Computed values

HSE06 on r2SCAN geometries run on a-InGaZnO₄ (cooling rate 3 K/ps), Ga atom (bonded to 5 O; 3.92 Å from the defect) (the lower in coupling of 2 such) at interstitial H (charge -1; as H on metal; nearest metals Ga at 1.7 Å, Zn at 1.9 Å, Ga at 2.4 Å, Ga at 2.6 Å and Ga at 3.2 Å) (remark: such values missed their lab check; a learned potential made the glass; usually not the lowest form at this charge) finished: ⁷¹Ga quadrupolar coupling constant C_Q = -23.5 MHz